Calculated properties

## BaRu(BO$_3$)$_2$ (No. 167)
DFT (r2SCAN) results
conduction-band density-of-states effective mass: 7.6 mₑ
N$_c$ at room temperature: 5.2e+20 cm⁻³
energy of the next same-spin conduction band above the lowest conduction band: 0.00 eV
effective mass (holes): 2.8 mₑ
density of states effective mass of holes: 5.7 mₑ
300 K effective density of valence-band states N$_V$: 3.4e+20 cm⁻³